We ran r2SCAN+rVV10 on P21/c ZrO<sub>2</sub> co-doped with 3.12% Al on the cation sublattice and 1.56% H on the anion sublattice (cell and ions relaxed to zero stress, single Zr<sub>31</sub>AlO<sub>63</sub>H SQS cell) and found that its effective coordination number of H is 2.4 and its average length of bonds to H is 2.145 angstrom.